{"compound": "rhodium nickel tin germanide Rh8Ni6SnGe", "space_group": "Cmmm", "method": "GGA-PBEsol", "average distance from Sn to its 12 nearest neighbors [Å]": 2.673}
{"compound": "Sr6SnGeO2", "space_group": "Imm2", "method": "GGA-PBEsol", "average distance from Sn to its 12 nearest neighbors [Å]": 3.582}
{"compound": "scandium tin germanide ScSn2Ge", "space_group": "Cmcm", "method": "r²SCAN", "average distance from Sn to its 12 nearest neighbors [Å]": 3.309}
{"compound": "intermetallic CdIn2Sn6", "space_group": "Immm", "method": "GGA-PBEsol", "average distance from Sn to its 12 nearest neighbors [Å]": 3.311}